DFT results

formula & symmetry & functional & average volume of barium atoms by Bader partitioning [Å³] & average volume of magnesium atoms by Bader partitioning [Å³] & average volume of silver atoms by Bader partitioning [Å³] & average volume of bismuth atoms by Bader partitioning [Å³] \\
\hline
intermetallic BaMgAgBi$_{2}$ & I$\bar{4}$m2 & r²SCAN+rVV10 & 29.9 & 7.9 & 26.8 & 43.2 \\